Computed values

Calculations on the reaction Ta(HN(CH3)2)(N(CH3)2)3(NH)* → Ta(N(CH3)2)3(NH)* + HN(CH3)2* on N-terminated ε-TaN(10-11) with rev-vdW-DF2 yield a d(Ta–N) at the transition state for the bond being cleaved of 3.01 Å, a TS imaginary mode frequency with a frozen slab (absolute value) of 53 cm⁻¹, a Q_ads^TS (Bader, net) of -0.37 e and a zero-point energy correction to the forward activation energy of -0.04 eV.